Simulation summary

| crystal | space group | theory | absorption of a small sphere in water (400 to 700 nm) [μm²/μm³] | absorption of a small sphere in water (700 to 1350 nm) [μm²/μm³] |
|---|---|---|---|---|
| BaMg$_9$Ag$_3$ | #12 | DFT (r2SCAN) | 16 | 3.2 |
| TiCuZnSn | #47 | DFT (r2SCAN) | 13 | 6.3 |
| WMoNi$_2$P$_4$ | #187 | DFT (r2SCAN) | 10 | 5.3 |
| W$_3$Mo | #123 | DFT (r2SCAN) | 10 | 5.2 |
| TaRu$_2$Rh | #123 | DFT (r2SCAN) | 8.0 | 4.2 |
| MgPd2Al | Fm-3m | DFT (r2SCAN) | 40 | 1.2 |
| Ca$_4$MgNb$_3$N$_8$ | #166 | DFT (r2SCAN) | 7.8 | 7.6 |
| BaInSn | #156 | DFT (r2SCAN) | 14 | 4.8 |